4H-silicon carbide (P6₃mc), Zn_C defect, 4H host, spin-1/2 defect on the hexagonal carbon lattice site, net charge -1 by PBEsol (partly with r2SCAN force constants) + T-matrix (remark: not checked against measurements; the defect's scattering is probably a little low; a charged defect's resonance can depend on the cell's size; leaves out scattering by the defect's spin or reorientation; rough, as its electronic state depends on the k-points; sensitive to a small gap between the defect's levels) => first (lowest) phonon-scattering resonance frequency, from phase shifts, whether sharp or broad 3.5 THz
c-indium(III) oxide, Co_In defect, In site with S₆ symmetry, neutral charge state by r2SCAN + T-matrix (remark: not checked against measurements) => first (lowest) phonon-scattering resonance frequency, from phase shifts, whether sharp or broad 4.8 THz
alpha-Al2O3 (R-3c), interstitial N, charge +3 by PBEsol (partly with r2SCAN force constants) + T-matrix (remark: not checked against measurements; the defect's scattering is probably a little low; a charged defect's resonance can depend on the cell's size) => first (lowest) phonon-scattering resonance frequency, from phase shifts, whether sharp or broad 5.4 THz